Formula  Symmetry  Theory  Unscreened plasma energy of free electrons [eV]  Lowest plasmon [eV]  Plasmonic quality −ε1/ε2 at 633 nm  Sunlight absorbed by an opaque piece [%]  Daylight through a 10 nm film [%]  Mean interband ε2 from 800 to 2500 nm
ZrTiFe4  F-43m  r2SCAN meta-GGA  3.89  9.35  0.08  40  17  36